Simulation summary

Task: estimate the DFT-r2SCAN result for the Mg–N complex (MgAl–NO) in rhombohedral lanthanum aluminum oxide [R-3c] (charge +2).
Answer: QTAIM charge of a single O atom 2.3 Å away from the defect centre -1.52 e, q_Bader(O) for one atom 2.4 Å from the defect center (lower of 2 distinct values at this distance) -1.52 e, partial charge q from Bader analysis of one O atom 2.4 Å away from the defect center, the higher in signed value of 2 types there -0.99 e, QTAIM charge of a single O atom 2.5 Å away from the defect centre -1.52 e, QTAIM charge of a single Al atom 2.6 Å away from the defect centre 2.47 e and QTAIM charge of a single O atom 2.6 Å away from the defect centre -1.52 e

Q: What does r2SCAN on r2SCAN+rVV10 geometries give for an O atom (bonded to C and Hf; one of 2 alike) of intact adsorbed Hf(OtBu)4 on clean Cu(111) (coverage 0.67 per nm²)?
A: The atoms-in-molecules (AIM) charge on O in the ground state is -1.22 e, the Bader charge on core-ionised O, counting the hole's positive charge is -0.72 e and the number of electrons gained by the adsorbate on core-hole formation from Bader analysis, which overestimates the charge transfer is 0.50.

Q: What does DFT-r2SCAN give for the Hf–vacancy complex (HfGe–VGe) in α-quartz germanium oxide [P3_121] (charge 0)?
A: The QTAIM charge of a single O atom 0.9 Å away from the defect centre is -1.27 e, the 2-atom average QTAIM charge for the lower-valued of 2 kinds of O site 2.5 Å from the defect centre is -1.24 e, the partial charge q from Bader analysis of one O atom 2.5 Å away from the defect center, the higher in signed value of 2 types there is -0.10 e, the QTAIM charge of a single Ge atom 2.6 Å away from the defect centre is 2.54 e, the QTAIM charge of a single O atom 2.9 Å away from the defect centre is -1.27 e and the QTAIM charge on one O atom 3.4 Å away from the defect center (3rd highest of the 3 different values there) is -1.26 e.

Q: What does DFT-r2SCAN give for Ag on Zn's site next to Mg on Zn's site in wurtzite ZnO [P63mc] (charge -1)?
A: The QTAIM charge of a single O atom 1.3 Å away from the defect centre is -1.33 e, the QTAIM charge of a single O atom 2.2 Å away from the defect centre is -1.36 e, the QTAIM charge of a single Zn atom 2.8 Å away from the defect centre is 1.27 e, the O Bader charge (mean of 2 atoms, 2.8 Å from defect centre) is -1.25 e, the QTAIM charge of a single O atom 3.1 Å away from the defect centre is -1.35 e and the QTAIM charge of a single O atom 3.2 Å away from the defect centre is -1.35 e.

Task: estimate the r2SCAN on r2SCAN+rVV10 geometries result for an O atom (bonded to C, and to Pt of the surface) of intact adsorbed HCOOH on clean Pt(111) (coverage 0.94 per nm²).
Answer: atoms-in-molecules (AIM) charge on O in the ground state -1.13 e, Bader charge on core-ionised O, counting the hole's positive charge -0.71 e and number of electrons gained by the adsorbate on core-hole formation from Bader analysis, which overestimates the charge transfer 0.55

Q: What does r2SCAN on r2SCAN+rVV10 geometries give for a surface O atom (bonded to 3 Ti; accepting an H bond from N; 0.1 Å below the adsorbate-free surface's top heavy atom) beside reacted HfCp(NMe2)3 (turned into C11H24HfN3 (with H from the slab, with no bond to the surface)) on TiN(111) with a mixed O/OH termination (O:OH = 2:1) filling all sites of the next N layer (coverage 0.62 per nm²) (remark: an idealized termination; other products may be lower; the hole is probably overscreened in this small cell)?
A: The Bader charge on core-ionised O, counting the hole's positive charge is -0.81 e.

Task: estimate the DFT-r2SCAN result for Be on Ga's site next to C on O's site in β-Ga2O3 [C2/m] (charge +3, on the Ga site with 6 O at 1.94 to 2.07 Å and the O site with 4 Ga at 1.87 to 2.07 Å).
Answer: O Bader charge (mean of 2 atoms, 1.9 Å from defect centre) -1.26 e, O Bader charge (mean of 2 atoms, 2.0 Å from defect centre) -1.41 e, QTAIM charge of a single O atom 2.4 Å away from the defect centre -1.41 e, q_Bader(Ga) for one atom 2.9 Å from the defect center (lower of 2 distinct values at this distance) 1.74 e, mean net Bader charge of 2 gallium atoms located 2.9 Å from the center of the defect (algebraically higher of 2 site types there) 1.95 e and QTAIM charge of a single O atom 3.1 Å away from the defect centre -1.28 e

Q: What does DFT-r2SCAN give for Si on Hf's site next to interstitial Cu in monoclinic HfO2 [P21/c] (charge +1)?
A: The O Bader charge (mean of 2 atoms, 1.6 Å from defect centre) is -1.43 e, the QTAIM charge of a single O atom 2.1 Å away from the defect centre is -1.29 e, the QTAIM charge of a single O atom 2.4 Å away from the defect centre is -1.47 e, the q_Bader(O) for one atom 2.6 Å from the defect center (lower of 2 distinct values at this distance) is -1.47 e, the partial charge q from Bader analysis of one O atom 2.6 Å away from the defect center, the higher in signed value of 2 types there is -1.30 e and the QTAIM charge of a single O atom 2.7 Å away from the defect centre is -1.47 e.

Q: What does r2SCAN on r2SCAN+rVV10 geometries give for an O atom (in H2IO3Si; bonded to H and O; accepting an H bond from O, donating an H bond to O) of the adsorbed product of the step O-SiH2I* + O3 → O-SiHI(OOOH)* (earlier: SiH2I2 binds at O-H and loses I as HI) on (101)-oriented α-cristobalite SiO2 with a single-silanol surface concentration of 4.9 × 10¹⁴ cm⁻² (coverage 0.61 per nm²) (remark: the product may have lower forms)?
A: The atoms-in-molecules (AIM) charge on O in the ground state is -0.62 e, the Bader charge on core-ionised O, counting the hole's positive charge is -0.38 e and the number of electrons gained by the adsorbate on core-hole formation from Bader analysis, which overestimates the charge transfer is 0.11.

Task: estimate the DFT-r2SCAN result for Y on Al's site next to interstitial H in α-Al2O3 [R-3c] (charge +1).
Answer: QTAIM charge of a single O atom 2.7 Å away from the defect centre -1.66 e, QTAIM charge of a single Al atom 2.7 Å away from the defect centre 2.51 e, QTAIM charge of a single O atom 2.8 Å away from the defect centre -1.60 e, QTAIM charge of a single O atom 2.9 Å away from the defect centre -1.67 e, q_Bader(O) for one atom 3.4 Å from the defect center (lower of 2 distinct values at this distance) -1.67 e and partial charge q from Bader analysis of one O atom 3.4 Å away from the defect center, the higher in signed value of 2 types there -1.59 e

Q: What does DFT-r2SCAN give for the Hf–O complex (Hf_La–O_i) in A-lanthanum(III) oxide (charge -1)?
A: The QTAIM charge of a single O atom 1.0 Å away from the defect centre is -1.31 e, the O Bader charge (mean of 3 atoms, 2.4 Å from defect centre) is -1.37 e, the O Bader charge (mean of 3 atoms, 2.9 Å from defect centre) is -1.39 e, the La Bader charge (mean of 3 atoms, 3.2 Å from defect centre) is 2.11 e, the QTAIM charge of a single O atom 3.2 Å away from the defect centre is -1.39 e and the QTAIM charge of a single O atom 3.4 Å away from the defect centre is -1.33 e.

Q: What does DFT-r2SCAN give for Cl on O's site next to Hf on Zr's site in monoclinic ZrO2 [P21/c] (charge +1, on the O site with 3 Zr at 2.05 to 2.16 Å)?
A: The q_Bader(O) for one atom 2.2 Å from the defect center (lower of 2 distinct values at this distance) is -1.36 e, the partial charge q from Bader analysis of one O atom 2.2 Å away from the defect center, the higher in signed value of 2 types there is -1.30 e, the O Bader charge (mean of 2 atoms, 2.3 Å from defect centre) is -1.33 e, the QTAIM charge of a single O atom 2.9 Å away from the defect centre is -1.35 e, the QTAIM charge of a single Zr atom 3.0 Å away from the defect centre is 2.63 e and the QTAIM charge of a single Zr atom 3.1 Å away from the defect centre is 2.66 e.

Q: What does DFT-r2SCAN give for an added O atom (bonded to 1 Al at 1.84 Å and 4 Ti at 2.03 to 2.08 Å; 4.0 Å into the electrode from the electrode's outer plane) at interstitial O (4.0 Å into the electrode from the electrode's outer plane) in a stack of amorphous HfO2 sandwiched between Ti3AlC(001) electrodes (remark: one small model of the interface; the stack's own moments are left out)?
A: The oxygen net charge from Bader partitioning of the ground-state density is -1.62 e.

Task: estimate the r2SCAN on r2SCAN+rVV10 geometries result for an O atom (bonded to Si and Ge of the surface) of reacted RuO4 (split into O2Ru (on Ge and Si), O (on Ge and Si) and O (on Si)) on Si0.5Ge0.5(100)-(2×1), with one Cl on each dimer atom (coverage 0.82 per nm²) (remark: one random arrangement of the alloy; other products may be lower).
Answer: atoms-in-molecules (AIM) charge on O in the ground state -1.46 e, Bader charge on core-ionised O, counting the hole's positive charge -0.88 e and number of electrons gained by the adsorbate on core-hole formation from Bader analysis, which overestimates the charge transfer 0.41

Task: estimate the DFT-r2SCAN result for the O–Ti complex (OS–TiMo) in molybdenite (molybdenum(IV) sulfide) [P6_3/mmc] (2H polytype, at the measured lattice, charge 0, atom: O with 1 Ti at 2.00 Å and 2 Mo at 2.05 Å, part of the defect).
Answer: QTAIM atomic charge of O in the ground state -1.07 e

Task: estimate the r2SCAN on r2SCAN+rVV10 geometries result for an O atom (bonded to Mo, and to Ti of the surface) of intact adsorbed MoO2Cl2 on TiO2(001) (anatase, hydroxylated, terminal OH at 4.7 nm⁻²) (coverage 0.78 per nm²) (remark: the real surface's full reconstruction is left out).
Answer: atoms-in-molecules (AIM) charge on O in the ground state -0.94 e, Bader charge on core-ionised O, counting the hole's positive charge -0.63 e and number of electrons gained by the adsorbate on core-hole formation from Bader analysis, which overestimates the charge transfer 0.28

Q: What does r2SCAN on r2SCAN+rVV10 geometries give for an O atom (bonded to Mo; accepting an H bond from S; one of 2 alike) of intact adsorbed MoO2Cl2 on zinc-blende ZnS(110) with mixed molecular and dissociated H2S, one per top Zn, one third as SH and H (coverage 0.82 per nm²) (remark: the surface is metastable, as it has a lower form; less sure, as electrons probably drifted into a level that the hole pulls down)?
A: The Bader charge on core-ionised O, counting the hole's positive charge is -0.58 e and the number of electrons gained by the adsorbate on core-hole formation from Bader analysis, which overestimates the charge transfer is 0.27.

Q: What does DFT-r2SCAN give for O trapped at a vacancy of N in Ta4N5 [I4/m] (the lowest of the inequivalent N sites, O next to 5 Ta and 1 N)?
A: The O Bader charge is -1.40 e and the O Bader volume is 11.2 Å^3.

Task: estimate the DFT-r2SCAN result for the vacancy–H complex (V_O–H_i) in hafnium orthosilicate [I4_1/amd] (charge +1) (remark: the H fills the vacancy).
Answer: O Bader charge (mean of 2 atoms, 4.3 Å from defect centre) -1.47 e

Task: estimate the DFT-r2SCAN result for a Sc-on-Ce substitution (ScCe) in ceria (cerium(IV) oxide) (charge -1).
Answer: O Bader charge (mean of 8 atoms, 2.3 Å from defect centre) -1.22 e and Ce Bader charge (mean of 7 atoms, 3.8 Å from defect centre) 2.38 e

Task: estimate the DFT-r2SCAN result for the Na–Na complex (NaCu–NaCu) in dicopper oxide [Pn-3m] (charge 0).
Answer: O Bader charge (mean of 2 atoms, 1.9 Å from defect centre) -1.16 e, QTAIM charge of a single O atom 2.7 Å away from the defect centre -1.12 e, QTAIM charge of a single O atom 2.8 Å away from the defect centre -1.12 e, Cu Bader charge (mean of 2 atoms, 2.9 Å from defect centre) 0.53 e, QTAIM charge of a single Cu atom 3.0 Å away from the defect centre 0.52 e and QTAIM charge of a single Cu atom 3.5 Å away from the defect centre 0.52 e

Task: estimate the r2SCAN on r2SCAN+rVV10 geometries result for an O atom (bonded to 3 Al of the surface) of reacted CO2 (split into O (on Al) and CO (on Al)) on clean Al(111) (coverage 0.91 per nm²) (remark: other products may be lower).
Answer: atoms-in-molecules (AIM) charge on O in the ground state -1.76 e, Bader charge on core-ionised O, counting the hole's positive charge -1.07 e and number of electrons gained by the adsorbate on core-hole formation from Bader analysis, which overestimates the charge transfer 0.38

Q: What does r2SCAN on r2SCAN+rVV10 geometries give for a surface O atom (bonded to H and 3 Y; donating an H bond to O; 0.6 Å below the adsorbate-free surface's top heavy atom) beside reacted EtOH (split into C2H5O (on Y) and H (on O)) on Y2O3(111) (bixbyite, hydroxylated, bridging OH: 3.1 nm⁻²) (coverage 0.52 per nm²) (remark: other products may be lower)?
A: The atoms-in-molecules (AIM) charge on O in the ground state is -1.43 e and the Bader charge on core-ionised O, counting the hole's positive charge is -0.87 e.

Task: estimate the r2SCAN on r2SCAN+rVV10 geometries result for an O atom (bonded to C, and to Si of the surface; O-C 1.33 Å, O-surface Si 1.71 Å; one of 2 alike) of intact adsorbed dicobalt hexacarbonyl tert-butylacetylene on bare β-Si3N4(0001) (coverage 0.67 per nm²) (remark: the surface is metastable, as it has a lower form; partly dissociated, with a bond stretched by over 18%; at best metastable, as a reacted form is lower; a bond of the surface opens; less sure, as electrons probably drifted into a level that the hole pulls down).
Answer: Bader charge on core-ionised O, counting the hole's positive charge -0.81 e and number of electrons gained by the adsorbate on core-hole formation from Bader analysis, which overestimates the charge transfer 0.34